Calculated properties

crystal; system; theory; remark; infrared intensity (per cell, summed over both in-plane directions) [km/mol]
α-cristobalite SiO2(101) with 4.9 single silanols per nm²; "band of the Si-O stretch of OH bonded to Si (mixed with the motion of the slab's own bonds; the higher in wavenumber of 2 such; 2 modes per cell) at the reacting site before the step O-HfCl3* + MeNH2 → O-HfCl2(NHMe)* + HCl (earlier: HfCl4 binds at O-H and loses Cl as HCl), 1.6 nm² cell"; DFT-PBEsol; "not checked against measurements; rough, from few k-points"; 170